the reaction Ru(cyclo[CCHCHCHCH])(C2H5)(CO)2* → Ru(C2H5)(CO)2* + cyclo[CCHCHCHCH]* on Ru(0001) by rev-vdW-DF2 → transition-state Ru–C bond length for the bond being broken 2.92 Å, magnitude of the imaginary vibrational wavenumber at the saddle point, slab kept rigid 88 1/cm, Q_ads^TS (Bader, net) -1.27 e, zero-point energy correction to the forward activation energy -0.05 eV
OH-terminated α-cristobalite SiO2(101) with 4.9 single Si-OH groups per nm², band of the bend of CH bonded to two C and Hf (the 6th highest in wavenumber of 6 such; 3 modes per cell) at the reacting site after the step O-H* + HfCp(NMe2)3 → O-Hf(C5H5)(NMe2)2* + HNMe2, supercell cross-section 1.6 nm² by r2SCAN+rVV10 (remark: such values missed their lab check in r2SCAN+rVV10; the product may have lower forms) → harmonic wave number of the lowest-energy mode in the band 807 1/cm, harmonic frequency ω of the band's highest-frequency mode 827 1/cm
CoSi2 (space group Fm-3m), free-standing 1.53 nm thick (111) film, 15 atomic layers, both faces Si-terminated and cut 0.77 Å above the next Co layer, 300 K, current along [10-1] by RPBE on rescaled r2SCAN geometries (remark: not checked against measurements) → conductance per unit width in the ballistic limit (Fermi energy shifted by -0.2 eV) 16.7 G₀/nm, conductance per unit width in the ballistic limit (Fermi energy shifted by -0.1 eV) 15.8 G₀/nm, conductance per unit width in the ballistic limit (Fermi energy shifted by +0.1 eV) 14.7 G₀/nm, conductance per unit width in the ballistic limit (Fermi energy shifted by +0.2 eV) 12.7 G₀/nm
clean GaN (11-20), reaction Zn (adatom) + Ga (top layer) → Zn (top layer) + Ga (adatom) (an adatom's exchange into the top layer), periodic surface cell, 1.14 nm² by transition-state theory on RPBE//r2SCAN+rVV10 (remark: not checked against measurements) → log₁₀ of the first-order rate constant for barrier crossing at 700 °C, in s⁻¹ 4.3, log₁₀ of the first-order rate constant for barrier crossing at 900 °C, in s⁻¹ 5.8, log₁₀ of the first-order rate constant for barrier crossing at 1100 °C, in s⁻¹ 6.9
Pd15P2 (space group R-3), r2SCAN structure by HSE06 + Boltzmann transport with a constant relaxation time (remark: the same calculation in r2SCAN missed its lab check on Hall coefficients for a constant mean free path; the mean Hall coefficient's sign depends on the scattering that is assumed) → weak-field ordinary Hall coefficient at 295 K with the magnetic field along the a axis -6.36 ×10⁻¹⁰ m³/C, low-field ordinary RH (295 K, H ∥ c) -4.64 ×10⁻¹⁰ m³/C, directional mean of the ordinary Hall coefficient for ωcτ ≪ 1 at 295 K (RH < 0 for electrons) -5.79 ×10⁻¹⁰ m³/C
gas-phase dissociative ionization e⁻ + EtSH → CH3CH2S + H⁺ + 2 e⁻, parent molecule: ethanethiol by ωB97M-V//ωB97X-D3(BJ) (remark: not checked against measurements) → thermochemical threshold at 0 K 17.13 eV
an isolated pair of neutral Be and Fe atoms, lowest electronic state found, head-on collision, by centre-of-mass energy by scalar-relativistic PBE0 (remark: not checked against measurements) → r_min(E = 1 eV) 1.564 Å, r_min(E = 3 eV) 1.360 Å, r_min(E = 10 eV) 1.111 Å, r_min(E = 30 eV) 0.876 Å, r_min(E = 100 eV) 0.655 Å, r_min(E = 300 eV) 0.4613 Å
P–Ba pair (neutral atoms, isolated), lowest electronic state located, positive if the negative end points away from Ba by scalar-relativistic r2SCAN → dipole moment μ at an interatomic distance of 1.2 Å 2.63 D, dipole moment μ at an interatomic distance of 1.3 Å 2.87 D, dipole moment μ at an interatomic distance of 1.4 Å 1.96 D, dipole moment μ at an interatomic distance of 1.5 Å 2.82 D, dipole moment μ at an interatomic distance of 1.6 Å 3.63 D, dipole moment μ at an interatomic distance of 1.8 Å 3.19 D